ordered Mg0.5Cd0.5Te (space group P4/mmm, No. 123)
functional: DFT (PBE)
near-Fermi-level density of states (DOS, window half-width ≈ 0.2 eV): 0.256 states/eV per atom
Fermi-surface average of v_F: 4.008 10⁵ m/s

Cu2OSe (space group P-4m2, No. 115)
functional: DFT-LDA
near-Fermi-level density of states (DOS, window half-width ≈ 0.2 eV): 0.437 states/eV per atom
Fermi-surface average of v_F: 4.653 10⁵ m/s

HfTiNbN3 (space group P3m1)
functional: DFT (PBEsol)
near-Fermi-level density of states (DOS, window half-width ≈ 0.2 eV): 0.388 states/eV per atom

LiPtAgGa (space group F-43m, No. 216)
functional: TPSS
near-Fermi-level density of states (DOS, window half-width ≈ 0.2 eV): 0.325 states/eV per atom
Fermi-surface average of v_F: 9.963 10⁵ m/s

LuGe2 (space group Cmmm, No. 65), biaxial ε_∥ = +1%, (100) plane
functional: optB86b-vdW
near-Fermi-level density of states (DOS, window half-width ≈ 0.2 eV): 0.399 states/eV per atom

NiCuAl2 (space group P4/mmm, No. 123)
functional: r2SCAN meta-GGA
near-Fermi-level density of states (DOS, window half-width ≈ 0.2 eV): 0.224 states/eV per atom
Fermi-surface average of v_F: 9.332 10⁵ m/s

VCrH (space group Cm)
functional: PW91
near-Fermi-level density of states (DOS, window half-width ≈ 0.2 eV): 0.610 states/eV per atom
Fermi-surface average of v_F: 2.848 10⁵ m/s

ScNbSb2Cl2 (space group P-6m2, No. 187), fixed ScNbAs2Cl2 cell
functional: WC
near-Fermi-level density of states (DOS, window half-width ≈ 0.2 eV): 0.658 states/eV per atom

Al2Cu (space group P-3m1, No. 164), biaxial ε_∥ = -1.2%, (0001) plane
functional: DFT (PBE)
near-Fermi-level density of states (DOS, window half-width ≈ 0.2 eV): 0.225 states/eV per atom
Fermi-surface average of v_F: 10.82 10⁵ m/s
average in-plane stress (tensile positive): -2.378 GPa

VSnSe4, atomically thin sheet, uniaxial strain of -0.5% in the sheet plane, transverse to the shortest primitive vector
functional: DFT (PBEsol)
near-Fermi-level density of states (DOS, window half-width ≈ 0.2 eV): 0.477 states/eV per atom
E_strain: 0.259 meV atom⁻¹
uniaxial stress (tension positive): -0.338 N/m

MnTe (space group P6_3/mmc, No. 194), biaxial ε_∥ = +3.6%, (0001) plane
functional: TPSS
remark: doubtful
near-Fermi-level density of states (DOS, window half-width ≈ 0.2 eV): 0.244 states/eV per atom

Hf3Nb3C4 (space group P3m1), at 16 GPa
functional: SCAN
near-Fermi-level density of states (DOS, window half-width ≈ 0.2 eV): 0.500 states/eV per atom

Zr4C3N (space group Pm-3m, No. 221)
functional: r2SCAN meta-GGA
near-Fermi-level density of states (DOS, window half-width ≈ 0.2 eV): 0.178 states/eV per atom

AuAg2PdIn (space group R3m, No. 160)
functional: WC
near-Fermi-level density of states (DOS, window half-width ≈ 0.2 eV): 0.311 states/eV per atom

NiAl2 (space group P-3m1, No. 164), biaxial ε_∥ = +1.5%, (0001) plane
functional: DFT (PBEsol)
near-Fermi-level density of states (DOS, window half-width ≈ 0.2 eV): 0.429 states/eV per atom
E_strain: 4.514 meV atom⁻¹
average in-plane stress (tensile positive): 3.457 GPa

IrAgGa6 (space group P-6m2, No. 187), external pressure of 2 GPa
functional: SCAN
near-Fermi-level density of states (DOS, window half-width ≈ 0.2 eV): 0.353 states/eV per atom

Li2ZnNbO4 (space group P-6m2, No. 187)
functional: DFT (PBE)
near-Fermi-level density of states (DOS, window half-width ≈ 0.2 eV): 0.056 states/eV per atom

TiS2 (space group P-3m1, No. 164)
functional: DFT-LDA
near-Fermi-level density of states (DOS, window half-width ≈ 0.2 eV): 0.220 states/eV per atom
Fermi-surface average of v_F: 3.930 10⁵ m/s

LaCrGe2 (space group Cmcm, No. 63)
functional: DFT (PBE)
near-Fermi-level density of states (DOS, window half-width ≈ 0.2 eV): 0.557 states/eV per atom
spin polarisation of the electronic states near the Fermi level: -9.82 %
maximum atom-resolved spin moment: 3.182 Bohr magnetons

TaInSe2 (space group P-6m2, No. 187)
functional: r2SCAN+rVV10
near-Fermi-level density of states (DOS, window half-width ≈ 0.2 eV): 0.368 states/eV per atom
Fermi-surface average of v_F: 5.146 10⁵ m/s

AgGaSeTe (space group Cm, No. 8)
functional: r2SCAN meta-GGA
near-Fermi-level density of states (DOS, window half-width ≈ 0.2 eV): 0.358 states/eV per atom
Fermi-surface average of v_F: 6.663 10⁵ m/s

ordered Sn0.25Si0.25Ge0.5 (space group P6_3mc, No. 186), biaxial ε_∥ = +0.8%, (0001) plane
functional: DFT-LDA
near-Fermi-level density of states (DOS, window half-width ≈ 0.2 eV): 0.044 states/eV per atom

fcc Cu
functional: DFT (PBEsol)
near-Fermi-level density of states (DOS, window half-width ≈ 0.2 eV): 0.299 states/eV per atom
Fermi-surface average of v_F: 10.92 10⁵ m/s

Mn2Fe2Co (space group Cm, No. 8), biaxial ε_∥ = +1.2%, (001) plane
functional: optB88-vdW
remark: doubtful
near-Fermi-level density of states (DOS, window half-width ≈ 0.2 eV): 1.511 states/eV per atom
spin polarisation of the electronic states near the Fermi level: -10.49 %
maximum atom-resolved spin moment: 1.126 Bohr magnetons

bcc La
functional: LAK
near-Fermi-level density of states (DOS, window half-width ≈ 0.2 eV): 2.699 states/eV per atom
Fermi-surface average of v_F: 2.850 10⁵ m/s

YPt2AlP (space group P4/nmm, No. 129)
functional: DFT-LDA
near-Fermi-level density of states (DOS, window half-width ≈ 0.2 eV): 0.665 states/eV per atom

Fe4CoNi2 (space group R-3m)
functional: WC
near-Fermi-level density of states (DOS, window half-width ≈ 0.2 eV): 1.167 states/eV per atom
spin polarisation of the electronic states near the Fermi level: -72.37 %
maximum atom-resolved spin moment: 2.753 Bohr magnetons

Be3Cu (space group C2/m), -3% biaxial strain in the (010) plane
functional: DFT-LDA
near-Fermi-level density of states (DOS, window half-width ≈ 0.2 eV): 0.151 states/eV per atom
E_strain: 7.828 meV atom⁻¹
average in-plane stress (tensile positive): -3.873 GPa

GaSb (space group P-6m2)
functional: DFT-LDA
near-Fermi-level density of states (DOS, window half-width ≈ 0.2 eV): 0.465 states/eV per atom
Fermi-surface average of v_F: 11.88 10⁵ m/s

Ag (space group R-3m, No. 166)
functional: DFT (PBEsol)
near-Fermi-level density of states (DOS, window half-width ≈ 0.2 eV): 0.274 states/eV per atom
Fermi-surface average of v_F: 13.20 10⁵ m/s

PdPtTe2 (space group P-3m1, No. 164), external pressure of 2 GPa
functional: DFT (PBE)
near-Fermi-level density of states (DOS, window half-width ≈ 0.2 eV): 0.511 states/eV per atom

ordered Ta0.5Nb0.5C (space group P-6m2, No. 187)
functional: TPSS
near-Fermi-level density of states (DOS, window half-width ≈ 0.2 eV): 0.864 states/eV per atom